Al<sub>2</sub>O<sub>3</sub> (R3m), neutral Al<sub>i</sub>, simulation box of 35 atoms | HSE06@PBE | calculated largest spacing between adjacent energy levels near the Fermi level: 1.663 eV | calculated highest occupied to lowest unoccupied eigenvalue gap: 1.562 eV | total magnetization of the cell: 1 Bohr magnetons | largest single-site spin moment (m<sub>max</sub>): 0.063 Bohr magnetons; vs expt.: undoped Al2O3 (phase not stated): band gap 8.8 eV
Bi<sub>3</sub>Sb<sub>3</sub>Se<sub>4</sub>S<sub>2</sub> (P3m1), neutral Sb<sub>Se</sub> (site 2 of 4), simulation box of 36 atoms | rev-vdW-DF2 | electronic DOS in a window of about ±0.4 eV centered on the Fermi energy: 0.208 states/eV per atom
GaScAl<sub>2</sub>O<sub>6</sub> (R3) | PBEsol (remark: doubtful) | hole effective mass (harmonic mean over directions): 1.074 m_0
face-centered cubic Cu, neutral V<sub>Cu</sub>, pure-element reservoirs, 27-atom supercell | PBE+U (remark: doubtful: it includes the strain energy of another functional's geometry) | formation enthalpy: 0.68 eV; vs expt.: Cu (fcc, Fm-3m): vacancy formation energy 1.24 eV (positron annihilation)
Ti<sub>5</sub>CN<sub>4</sub> (C2/m), neutral V<sub>Ti</sub> (next to 1 C and 5 N), simulation box of 30 atoms | r2SCAN | electronic DOS in a window of about ±0.4 eV centered on the Fermi energy: 0.292 states/eV per atom
h-TiAl<sub>2</sub>(100) surface, thickness t = 9.8 Å | PBEsol | work function Φ: 4.26 eV
WAl<sub>2</sub>(100) surface (Cmmm), thickness t = 5.5 Å | LDA | work function Φ: 4.60 eV
B2NAs (Cm) | PBE | shortest interatomic distance: 1.522 Å
ScCuTe2 (P3m1), (11-20) surface, 8.5 Å film | r2SCAN | surface energy: 0.45 J m⁻²
MnGaGe (P4/nmm), (100) surface, 7.9 Å film | PBE | electronic DOS in a window of about ±0.2 eV centered on the Fermi energy: 0.524 states/eV per atom | largest single-site spin moment (m<sub>max</sub>): 2.749 Bohr magnetons
O1-NiO<sub>2</sub> (P-3m1), two-dimensional crystal, 2L | PBE+D2 | cleavage energy E<sub>cl</sub>: 0.38 J m⁻²
Al<sub>3</sub>P<sub>2</sub>As(11-20) surface (P3m1), thickness t = 9.8 Å | r2SCAN (remark: doubtful: it includes the strain energy of another functional's geometry) | surface energy: 0.96 J m⁻²
WP (P-6m2), (11-20) surface, 6.4 Å film | PET-OMAD-S (machine-learned potential) | surface energy: 2.46 J m⁻²
Mn2SbPSe6 (R3) | LDA (remark: doubtful: it includes the strain energy of another functional's geometry) | formation energy: -0.08 eV per atom
Nb<sub>2</sub>WMoSe<sub>8</sub> (Pmm2) | LDA | electronic DOS in a window of about ±0.4 eV centered on the Fermi energy: 0.548 states/eV per atom
HfZr<sub>2</sub>CN<sub>2</sub>(001) surface (Immm), thickness t = 19.6 Å | PBE | work function Φ: 2.41 eV
HfWTi<sub>2</sub>O<sub>8</sub> (Pmm2), In<sub>Ti</sub> (site 1 of 2), 1 in every 4 substituted | r2SCAN (remark: doubtful: it includes the strain energy of another functional's geometry) | energy of substitution: 3.77 eV
Ag<sub>5</sub>Pb<sub>2</sub>O<sub>6</sub> (P-31m), Sb<sub>Pb</sub>, 1 in every 4 substituted | r2SCAN | a-axis lattice constant: 6.035 Å | lattice parameter c: 6.282 Å | mean dopant–neighbour distance over the 6 closest atoms: 2.008 Å | atomic volume change ΔΩ/Ω<sub>0</sub>: -0.293 %
AsI<sub>3</sub> (R-3) | PBE+D3(BJ) | shear modulus (VRH average): 9.48 GPa | Young's modulus (Voigt–Reuss–Hill average): 23.33 GPa | elastic stiffness constant C<sub>11</sub>: 36.38 GPa | elastic stiffness constant C<sub>12</sub>: 8.52 GPa | elastic stiffness constant C<sub>13</sub>: 5.84 GPa | elastic stiffness constant C<sub>33</sub>: 21.65 GPa
Nb<sub>3</sub>Mo<sub>3</sub>C<sub>5</sub>N (P31m) | PBEsol | elastic stiffness constant C<sub>33</sub>: 687.1 GPa | elastic stiffness constant C<sub>44</sub>: 232.9 GPa | Poisson's ratio from the Hill-averaged bulk and shear moduli: 0.221
orthorhombic MgSiN<sub>2</sub>(010) surface (Pna2<sub>1</sub>), thickness t = 16.2 Å | HSE06@PBE | ionization potential: 6.42 eV
Hf<sub>2</sub>CN (R-3m), P<sub>C</sub>, 6.25% P-doped | r2SCAN | electronic DOS in a window of about ±0.4 eV centered on the Fermi energy: 0.197 states/eV per atom
corundum-type In<sub>2</sub>O<sub>3</sub> | HSE06@PBE | calculated min. direct gap: 2.681 eV; vs expt.: In2O3 (cubic, Ia-3): band gap 2.8 eV
HfTi<sub>2</sub>GeO<sub>8</sub> (C222) | PBEsol | calculated band gap: 2.41 eV